Computed values

Within PBEsol ΔSCF on r2SCAN+rVV10 geometries, a surface Mg atom (bonded to 5 O; 2.2 Å below the adsorbate-free surface's top heavy atom) beside intact adsorbed Si2Cl6 on bare MgO(100) (coverage 0.71 per nm²) (remark: its lab check passed, but had no case like this; its calibration, in a metal, may not carry over; a bond of the surface opens) is found to have a Mg 2p3/2 binding energy (referenced to the vacuum level of the adsorbate-free surface, calibrated to one measured line) of 53.45 eV.